Computed values

rev-vdW-DF2 gives the band of the symmetric Si-H stretch of SiH3 bonded to Si (one mode per cell) at the reacting site after the step Si2H6(g) → Si2H5* + H* (at the two atoms of one dimer (bare Si and bare Si)) on Si(001)-(2×1) surface terminated with hydrogen except at the reaction site (2.4 nm² surface cell) (remark: the product may have lower forms) a harmonic wavenumber of 2129 cm-1.